Formula & Space group & System & Method & Remark & Result \\
\hline
Cl$_{3}$Cs$_{2}$Tl & Immm, no. 71 & - & AM05 & - & volume 39.7 Å³ per atom \\
CoMo$_{4}$Nb & Cmmm, no. 65 & - & DFT-PBEsol & - & net moment 0.29 μB per atom \\
In2AsSb & R-3m & - & hybrid DFT (HSE06) & - & density of states within about 0.2 eV of the Fermi level 0.425 states/eV per atom; mean Fermi velocity 9.379 10⁵ m/s \\
HfNBr & Pmmn & - & HSE06+D3(BJ) & - & calculated smallest direct gap 3.228 eV \\
Pb$_{4}$SSe$_{2}$Te & R3m, no. 160 & - & hybrid DFT (HSE06) & without LO-TO splitting & top optical phonon 200 cm⁻¹ \\
V3PtGeSi3 & P4mm & - & DFT-PBEsol & - & volume 13.2 Å³ per atom \\
NbRh$_{4}$Sn$_{2}$V & Cmmm, no. 65 & - & PET-OMat-S (machine-learned potential) & not the ground state & transverse speed of sound in a polycrystal 2.644 km/s; elastic Debye temperature 350.2 K \\
HfS$_{2}$ & R$\bar{3}$m, no. 166 & +0.5% uniaxial strain along [0001] & HSE06+D3 & - & calculated smallest direct gap 2.955 eV; energy relative to the unstrained cell -0.028 meV/atom; uniaxial stress, positive in tension 0.101 GPa \\
CaCl$_{6}$RbSb & P312, no. 149 & - & HISS+SOC & - & calculated band gap 4.48 eV \\
CdZn3W4O16 & P2 & +2% biaxial strain in the (100) plane, other dimensions held & hybrid DFT (HSE06) & - & calculated band gap 4.41 eV \\
C$_{3}$Si$_{2}$Zr & Imm2, no. 44 & - & PBE0-1/3 & - & calculated band gap 2.32 eV \\
Hf$_{5}$Mo & Cmmm, no. 65 & on the lattice of Ta5Mo & PBEsol+DMFT & - & largest lasting moment of a d shell in the paramagnet 0.110 μB; largest instantaneous moment of a d shell 1.700 μB; mass enhancement of the quasiparticles 1.021 \\
Hg$_{3}$MgS$_{4}$ & P3m1, no. 156 & - & vdW-DF-cx & - & hole mass (harmonic mean over directions) 0.145 m_e \\
Ba$_{10}$CaLa & I4/mmm, no. 139 & - & MACE-MPA-0 (machine-learned potential) & without LO-TO splitting & top optical phonon 107 cm⁻¹ \\
L12 AgPt$_{3}$ & Pm$\bar{3}$m, no. 221 & - & rVV10 & doubtful & density of states within about 0.2 eV of the Fermi level 1.003 states/eV per atom \\
InY$_{2}$ & P6$_{3}$/mmc, no. 194 & +2.4% uniaxial strain along [1-100], other dimensions held & r2SCAN+SOC & - & density of states within about 0.2 eV of the Fermi level 1.249 states/eV per atom; energy relative to the unstrained cell 4.270 meV/atom; uniaxial stress, positive in tension 1.971 GPa \\